clean Si(001)-2×1, reaction Si3H8(g) → Si3H7* + H* (dissociative adsorption) at neighbouring atoms of two dimers in one row (bare Si and bare Si), 2.36 nm² cell | transition-state theory on HSE06-D3(BJ)//r2SCAN+rVV10 (remark: r2SCAN+rVV10 missed its lab check on barriers) | log10 of the rate constant in s⁻¹ from the adsorbed state at 1000 °C 10.9
α-cristobalite SiO2(101) with single silanols (one OH per surface Si) at 4.9 per nm², reaction O-WF5* + BEt3 → O-WEtF4* + BEt2F (ligand swap with a co-reactant; following O-H* + WF6 → O-WF5* + HF; the grafted W is bonded to one O of the surface), 1.63 nm² simulation cell | transition-state theory on r2SCAN+rVV10 (remark: not checked against measurements) | log10 of the rate constant in s⁻¹ from the adsorbed state at 100 °C -5.8 | log10 of the rate constant in s⁻¹ from the adsorbed state at 200 °C -2.3 | log10 of the rate constant in s⁻¹ from the adsorbed state at 300 °C 0.0 | log10 of the rate constant in s⁻¹ from the adsorbed state at 400 °C 1.6